DFT results

[r2SCAN with semicore states] amorphous InGaZnO4 of low density (4.75 g/cm³), In atom (bonded to 5 O at 1.99 to 2.37 Å), defect-free, quenched sample 4 (remark: such values missed their lab check, which had only other elements; a learned potential made the glass): C_Q(¹¹⁵In) = -257 MHz